[DD-PBE0 on HSE06 geometries] bixbyite indium oxide (space group #206), defect pair of Sn replacing In and a missing In atom, charge -1, spin 1/2, on the In site with 6 O at a mean 2.18 Å and the In site with 6 O at a mean 2.19 Å, about C1 symmetry, nucleus: In with 6 O at 2.16 to 2.20 Å, 2.2 Å from the atom with the most spin (remark: this charge is never the stable one; the isotropic part lacks core polarization): A_iso(¹¹⁵In) = -158 MHz, anisotropic ¹¹⁵In hyperfine interaction constant b (A∥ = a + 2b) = -0.67 MHz